| compound | symmetry | system | method | remark | ΔE_sub [eV] |
|---|---|---|---|---|---|
| YAgZrS4 | Imma | I substituting for S (next to 1 Ag, 2 Y and 1 Zr), 1 in 16 | SevenNet-l3i5 (machine-learned potential) | - | 0.57 |
| Ir1 N1 Zr3 | Cmcm | Sn incorporated on the Zr sublattice (15-fold site), 1 in every 18 substituted | DFT (PBEsol) | - | 1.64 |
| Cd2 Mg2 Se3 Te1 | C2 | Sb incorporated on the Se sublattice (site 2 of 2), 1 in every 12 substituted | DFT-LDA | doubtful: it includes the strain energy of another functional's geometry | 2.64 |
| Eu2CoS2Te2O14 | P-1 | Se substituting for O (site 7 of 7), 1 in 28 | r2SCAN meta-GGA | - | 3.79 |
| P1 Sc1 Sr1 | P4/nmm | S incorporated on the P sublattice, 1 in every 8 substituted | PET-OMat-S (machine-learned potential) | - | -0.59 |
| BeTe (beryllium telluride) | R-3m | Se incorporated on the Te sublattice, 1 in every 26 substituted | DFT-LDA | doubtful: it includes the strain energy of another functional's geometry | -0.84 |
| Ba1 Ca1 Ge1 | Pnma | Na incorporated on the Ca sublattice, 1 in every 8 substituted | N12 | doubtful: it includes the strain energy of another functional's geometry | 1.01 |
| β-MgMoO4 | C2/m | Ga substituting for Mg (site 1 of 2), 1 in 8 | r2SCAN meta-GGA | - | 4.09 |